Simulation summary

Br1 P1 Ru2 S2 (P21, no. 4), Se_Br defect, 1 in every 4 substituted; r2SCAN (remark: doubtful); density of electronic states g(E) within roughly 0.4 eV on either side of the Fermi level 0.262 states/eV per atom
C1 Hf2 N3 V2 (C2/m, no. 12); PBEsol; atomic volume 10.2 Å3/atom